Calculated properties

We ran HSE06 on GeSi4 (I-4m2, no. 119) and found that its computed largest E_g near the Fermi energy is 1.081 eV and its computed highest occupied to lowest unoccupied eigenvalue gap is 1.081 eV. As measured, Si0.8Ge0.2 (alloy, amorphous) has an optical gap of 1.62 eV (film, hydrogenated (a-Si1-xGex:H), glow discharge).

When the (100) surface of CdHg4STe4 (Imm2) (9.0 Å film) is calculated with r2SCAN, the ionization potential (IP) is 5.32 eV.

We ran r2SCAN on ScZrRuIr (Imm2, no. 44) and found that its incompressibility is 187 GPa.

When Sc2Pd12BiSb (I4/mmm, no. 139) is calculated with SOGGA, the average volume per atom is 15.6 A^3/atom.

We ran PBEsol on the neutral point defect V_N (site 1 of 4) in Y6ScAlN8 (R-3m, no. 166) (vs. pure elements, 48 atoms/cell) and found that its defect formation energy is 3.20 eV.

We ran r2SCAN on the B2 potassium fluoride (110) surface (13.5 Å thick film) and found that its ionization potential (IP) is 5.78 eV. Measurements on KF (Fm-3m) find an ionisation energy of 10.44 eV (photoelectric threshold).

When Cl substituting for S in Ga2SSeTe (Cm) (1 in 6) is calculated with HSE06, the computed largest E_g near the Fermi energy is 1.309 eV and the computed highest occupied to lowest unoccupied eigenvalue gap is 0.000 eV.

When the neutral point defect Bi_La (site 4 of 5) in MgLa14Bi (P4/mmm, no. 123) (vs. pure elements, 32 atoms/cell) is calculated with MACE-MPA-0 (machine-learned potential), the defect formation energy is -1.65 eV.

When Mg2Cd2HgSeTe4 (C2, no. 5) is calculated with r2SCAN, the ΔH_f is -0.74 eV atom⁻¹.

When a neutral Si vacancy in BaZnAlSi2 (I-4m2) (25-atom cell, from the pure elements) is calculated with HSE06 (remark: doubtful: it includes the strain energy of another functional's geometry), the defect formation energy is 0.97 eV.

We ran PBEsol on W4Ir4MnCo7 (Cm, no. 8) (large pair separation) and found that its average DOS within approximately ±0.4 eV of the Fermi level is 0.821 states/eV per atom, its spin polarization near E_F is 0.45 %, its total spin moment m_s of the cell is 1.855 μB, its largest local spin magnetic moment μ_spin is 0.333 μB and its pair association energy (negative favors association) is 0.007 eV.

When the point defect Li_Ga (site 1 of 2) in hexagonal gallium(III) sulfide (P61, no. 169) (sublattice concentration 1/12) is calculated with r2SCAN+SOC (remark: doubtful: it includes the strain energy of another functional's geometry), the energy of substitution is 0.38 eV.

When a two-dimensional crystal of ThNAt (P4/nmm, no. 129) (3L) is calculated with optB86b-vdW, the ionization potential (IP) is 5.67 eV.

We ran r2SCAN+SOC on the point defect Si_Ga (site 1 of 3) in In3Ga3P5As (Pm, no. 6) (sublattice concentration 1/6) (remark: doubtful) and found that its energy of substitution is 1.55 eV.

We ran HISS on Y2Ni2Se (R-3m, no. 166) and found that its net spin moment is 0.12 Bohr magnetons per atom.

We ran HSE06 on Hf3PTe3 (P21/m) (remark: doubtful: it includes the strain energy of another functional's geometry) and found that its ΔH_f is -1.09 eV atom⁻¹.